DFT results

orthorhombic BaNiSc$_{2}$S$_{4}$ in Cmcm, No. 63 by r2SCAN -> 11 component of the elastic stiffness tensor in Voigt notation 163 GPa, 12 component of the elastic stiffness tensor in Voigt notation 55.1 GPa, 13 component of the elastic stiffness tensor in Voigt notation 39.8 GPa, 22 component of the elastic stiffness tensor in Voigt notation 133 GPa, 23 component of the elastic stiffness tensor in Voigt notation 53.4 GPa, 33 component of the elastic stiffness tensor in Voigt notation 151 GPa
monoclinic La$_{4}$TcCl$_{5}$ in C2/m, No. 12 by r²SCAN+rVV10 -> occupation n_3p per Cl atom 5.4, occupied Cl 3p band center relative to the Fermi level -6.00 eV